{"compound": "V4As2CN", "space_group": "P-3m1", "system": "fixed V4Au2CN cell", "method": "DFT (r2SCAN)", "electronic density of states near the Fermi level (within about 0.2 eV) [states/eV per atom]": 1.025}
{"compound": "intermetallic PdSn2", "space_group": "Fm-3m", "method": "hybrid DFT (HSE06)", "electronic density of states near the Fermi level (within about 0.2 eV) [states/eV per atom]": 0.312, "average Fermi velocity [10⁵ m/s]": 11.72, "polycrystalline shear modulus in the Voigt-Reuss-Hill approximation [GPa]": 24.08, "Young's modulus (Voigt–Reuss–Hill average) [GPa]": 66.36, "second-order elastic constant C11 [GPa]": 123.9, "second-order elastic constant C12 [GPa]": 73.99}
{"compound": "ordered Sn0.375Si0.125Ge0.5", "space_group": "Pmm2", "method": "DFT (PBEsol)", "electronic density of states near the Fermi level (within about 0.2 eV) [states/eV per atom]": 0.087}
{"compound": "AlGeSi6", "space_group": "R3", "method": "OFR2", "electronic density of states near the Fermi level (within about 0.2 eV) [states/eV per atom]": 0.226}
{"compound": "lutetium tin selenide Lu2SnSe", "space_group": "R-3m", "system": "fixed La2SnSe cell", "method": "DFT (PBEsol)", "electronic density of states near the Fermi level (within about 0.2 eV) [states/eV per atom]": 0.225, "average Fermi velocity [10⁵ m/s]": 4.465, "ħω_p (directional average) [eV]": 1.909, "intraband plasma energy for polarisation parallel to the basal plane [eV]": 2.022, "ħω_p,c [eV]": 1.662, "product of resistivity and electron mean free path, averaged over directions [10⁻¹⁶ Ω m²]": 67.95}
{"compound": "intermetallic MgTaRh2", "space_group": "Fm-3m", "method": "DFT (PBEsol)", "electronic density of states near the Fermi level (within about 0.2 eV) [states/eV per atom]": 0.751, "average Fermi velocity [10⁵ m/s]": 3.113, "ħω_p (directional average) [eV]": 3.912, "product of resistivity and electron mean free path, averaged over directions [10⁻¹⁶ Ω m²]": 11.86}
{"compound": "Cr4C5", "space_group": "I4/m", "method": "DFT (LDA)", "electronic density of states near the Fermi level (within about 0.2 eV) [states/eV per atom]": 0.831}
{"compound": "intermetallic TaCu5Al4", "space_group": "P4/mmm", "system": "fixed TaRu5Al4 cell", "method": "DFT (r2SCAN)", "electronic density of states near the Fermi level (within about 0.2 eV) [states/eV per atom]": 0.257}
{"compound": "ordered Mg0.25Cd0.25Zn0.5", "space_group": "I-4m2", "method": "DFT (LDA)", "electronic density of states near the Fermi level (within about 0.2 eV) [states/eV per atom]": 0.307, "average Fermi velocity [10⁵ m/s]": 11.88}
{"compound": "Y2HfIn3", "space_group": "P4/mmm", "method": "DFT (r2SCAN)", "electronic density of states near the Fermi level (within about 0.2 eV) [states/eV per atom]": 0.807, "ħω_p (directional average) [eV]": 4.089, "intraband plasma energy for polarisation parallel to the basal plane [eV]": 4.469, "ħω_p,c [eV]": 3.197, "product of resistivity and electron mean free path, averaged over directions [10⁻¹⁶ Ω m²]": 14.51, "ρλ perpendicular to the c-axis [10⁻¹⁶ Ω m²]": 12.09}
{"compound": "ScCdGa", "space_group": "P-6m2", "system": "on the lattice of ScAgGa", "method": "vdW-DF2", "electronic density of states near the Fermi level (within about 0.2 eV) [states/eV per atom]": 0.710, "average Fermi velocity [10⁵ m/s]": 4.314}
{"compound": "ReMoB2", "space_group": "Amm2", "system": "on the lattice of ReCrB2", "method": "r2SCAN+rVV10", "electronic density of states near the Fermi level (within about 0.2 eV) [states/eV per atom]": 0.366, "average Fermi velocity [10⁵ m/s]": 7.230}
{"compound": "ScZrGe", "space_group": "P4/nmm", "method": "hybrid DFT (HSE06)", "electronic density of states near the Fermi level (within about 0.2 eV) [states/eV per atom]": 0.397}
{"compound": "vanadium silver silicide VAgSi2", "space_group": "P4/mmm", "method": "DFT (r2SCAN)", "electronic density of states near the Fermi level (within about 0.2 eV) [states/eV per atom]": 0.447, "ħω_p (directional average) [eV]": 3.538, "intraband plasma energy for polarisation parallel to the basal plane [eV]": 3.895, "ħω_p,c [eV]": 2.686, "product of resistivity and electron mean free path, averaged over directions [10⁻¹⁶ Ω m²]": 18.47, "ρλ perpendicular to the c-axis [10⁻¹⁶ Ω m²]": 14.92}
{"compound": "yttrium silver copper silicide YAgCuSi2", "space_group": "I-4m2", "method": "hybrid DFT (HSE06)", "electronic density of states near the Fermi level (within about 0.2 eV) [states/eV per atom]": 0.167, "polycrystalline shear modulus in the Voigt-Reuss-Hill approximation [GPa]": 69.44, "Young's modulus (Voigt–Reuss–Hill average) [GPa]": 171.9, "second-order elastic constant C11 [GPa]": 184.3, "second-order elastic constant C12 [GPa]": 63.90, "second-order elastic constant C13 [GPa]": 71.65}
{"compound": "PdPtAuCu2", "space_group": "Cm", "method": "rev-vdW-DF2", "electronic density of states near the Fermi level (within about 0.2 eV) [states/eV per atom]": 0.440}